DFT results

1. scandium indium aluminum oxide Sc2InAlO6 [#146]: r2SCAN lattice constant a 5.257 Å, unit-cell parameter c 13.87 Å, density 4.918 g cm⁻³, avg. NN distance rNN 1.982 Å